Calculated properties

Mo at the Σ3 (111)[1-10] symmetric tilt grain boundary in fcc Cu, one solute atom per 0.66 nm²
functional: DFT (r2SCAN)
remark: this method missed its lab check
segregation energy from a substitutional site in bulk Cu (negative if bound) (most stable site): -0.02 eV

Cl at the coincidence interface of Cu(111) with two sheets of graphene, most stable interstitial site, one solute atom per 0.66 nm², matched at 12:13 surface cells, rotated by 16.1°, graphene strained by -1.5% and -1.5%
functional: r2SCAN+rVV10
remark: not checked against measurements; an idealized interface, with no sites tried inside the graphene
segregation energy from a substitutional site in bulk Cu (negative if bound): -1.95 eV